vdW-DF-C09 gives GeTe (P3m1) a calculated band gap of 0.00 eV. When GeTe (amorphous) is measured, the optical gap is 0.52 eV (298 K, photon energy where absorption coefficient is 100 cm-1).

DFT (r2SCAN) gives a Sb-for-Mn substitution (Sb_Mn) in spinel MnO2 (1 in 8) (remark: not the ground state) a unit-cell edge length a of 8.124 angstrom, a ⟨dNN⟩ (dopant site, 6-fold coordination) of 2.004 angstrom and a relative change in volume per atom of 3.359 %.